Calculated properties

Compound & Symmetry & Theory & Result \\
\hline
Y₂Pd₄AuGe₃ & P-4m2 & r²SCAN & permittivity at 633 nm (ε1) -4.8; permittivity at 633 nm (ε2) 8.7 \\
Cs₂CdI₃Br & Immm & r2SCAN+rVV10 & energy of formation -1.41 eV per atom \\
Zr₃CBiN & P-3m1 & r²SCAN & field gradient Vzz (C) 0.49 ×10²¹ V/m²; field gradient's asymmetry (C) 0.00; field gradient Vzz (Bi) -51.4 ×10²¹ V/m²; field gradient's asymmetry (Bi) 0.00; quadrupole coupling size (Bi) 525 MHz; highest NQR line (Bi) 87.5 MHz \\
LiScNiGe & F-43m & r²SCAN & electrons per atom (filled shells, Sc 3d) 2.1; band centre from the valence band top (filled shells, Sc 3d) -2.01 eV; electrons per atom (filled shells, Ni 3d) 8.9; band centre from the valence band top (filled shells, Ni 3d) -1.98 eV; electrons per atom (filled shells, Ge 4s) 1.4; band centre from the valence band top (filled shells, Ge 4s) -9.18 eV \\